Computed values

Crystal  Symmetry  Case  Functional  Result
Cd2SO  Cm  -  hybrid DFT (HSE06)  calculated bandgap energy 1.33 eV
ordered Zn0.5Hg0.5Te  P3m1  (11-20) in-plane biaxial strain of -3%  Stillinger-Weber (force field)  lowest q = 0 optical phonon frequency ν_opt (minus sign if imaginary) 29.70 1/cm